First-principles data

[harmonic transition-state theory on optB88-vdW//rev-vdW-DF2] dissociation of adsorbed CH₃CH₂I into adsorbed C₂H₅ and I on I-precovered Ir(111) (4.8 I atoms per nm²), surface cell area 1.03 nm² (remark: the same calculation in rev-vdW-DF2 missed its lab check on clean surfaces' barriers; any barrier to entering the layer is left out; further bonds break past the saddle): log10 of the reaction probability per collision from the gas (300 °C, if the layer doesn't block it) = -0.8
[harmonic transition-state theory on r²SCAN+rVV10//rev-vdW-DF2] the reaction AlH3(N(CH3)3)* → AlH2(N(CH3)3)* + H* on Mo(110) precovered with 10.7 F per nm², 1.12 nm² cell (remark: the same calculation in rev-vdW-DF2 missed its lab check on clean surfaces' barriers; the layer has a lower arrangement that the search missed; the layer rearranges into a higher form than its reference, and a lower one may exist; may be too fast, as any rise to the separated fragments isn't counted): log10 of the reaction probability per collision from the gas (300 °C, if the layer doesn't block it) = 0.0
[harmonic transition-state theory on RPBE//rev-vdW-DF2] *(CH₃)₃CNH₂ → *CH₃C(CH₂)(CH₃)NH₂ + *H on CO*-precovered Rh(111), 7.9 CO* nm⁻², surface cell area 1.01 nm² (remark: any barrier to entering the layer is left out; may be too fast, as any rise to the separated fragments isn't counted): log10 of the reaction probability per collision from the gas (300 °C, if the layer doesn't block it) = -15.8
[harmonic transition-state theory on r²SCAN+rVV10//rev-vdW-DF2] the reaction Ru(C6H6)(chd)* → Ru(chd)* + C6H6* on Ru(0001) precovered with 7.5 CO per nm², 1.59 nm² cell, chd: 1,3-cyclohexadiene (remark: the same calculation in rev-vdW-DF2 missed its lab check on clean surfaces' barriers; the path may rise further; any barrier to entering the layer is left out; only an estimate, as no saddle converged; may be too fast, as any rise to the separated fragments isn't counted): log10 of the reaction probability per collision from the gas (300 °C, if the layer doesn't block it) = 0.0
[harmonic transition-state theory on optB88-vdW//rev-vdW-DF2] Co(CH₂CHCH₂)(CO)₃* → Co(CH₂CHCH₂)(CO)₂* + CO* on Si-terminated CoSi₂(111) with 5.4 CH₃ nm⁻² preadsorbed, surface cell area 1.49 nm² (remark: the same calculation in rev-vdW-DF2 missed its lab check on clean surfaces' barriers; the surface itself rearranges; any barrier to entering the layer is left out; only an estimate, as no saddle converged; may be too fast, as any rise to the separated fragments isn't counted): log10 of the reaction probability per collision from the gas (300 °C, if the layer doesn't block it) = -0.8
[harmonic transition-state theory on RPBE//rev-vdW-DF2] reaction Si3H8* → SiH3SiH2* + SiH3* on Si-terminated IrSi(011) (axes b < a < c) precovered with 5.1 F per nm², surface cell area 1.57 nm² (remark: the surface itself rearranges; any barrier to entering the layer is left out; only an estimate, as no saddle converged; further bonds break past the saddle): log10 of the reaction probability per collision from the gas (300 °C, if the layer doesn't block it) = -13.7
[harmonic transition-state theory on r²SCAN+rVV10//rev-vdW-DF2] reaction Co(CO)₃(NO)* → Co(CO)₂(NO)* + CO* on the Co/Si termination of CoSi(100) precovered by H at 12.8 per nm², surface cell area 1.17 nm² (remark: the same calculation in rev-vdW-DF2 missed its lab check on clean surfaces' barriers; the layer rearranges into a higher form than its reference, and a lower one may exist; the barrier may be far too high, as the top wasn't joined to the reactant; no saddle, as the path falls straight to the products; the slab's lower magnetic state isn't used; may be too fast, as any rise to the separated fragments isn't counted): log10 of the reaction probability per collision from the gas (300 °C, if the layer doesn't block it) = -0.2
[harmonic transition-state theory on RPBE//rev-vdW-DF2] reaction RhCl(CO)2* → RhCl(CO)* + CO* on Si-terminated MnP-type RhSi(011) (axes b < a < c) precovered with 12.6 H per nm², surface cell area 1.58 nm² (remark: the barrier may be too high, as the path starts above the reactants' lowest state; the saddle has no imaginary mode on a rigid slab; the layer rearranges into a higher form than its reference, and a lower one may exist; may be too fast, as any rise to the separated fragments isn't counted): log10 of the reaction probability per collision from the gas (300 °C, if the layer doesn't block it) = -8.8